orthorhombic SrCaSi in No. 62 (temperature: 900) was studied in scattering in proportion to the density of states in r2SCAN with spin-orbit coupling, where its undoped Seebeck coefficient at 900 K (scattering rate proportional to the DOS) equals -473 uV/K.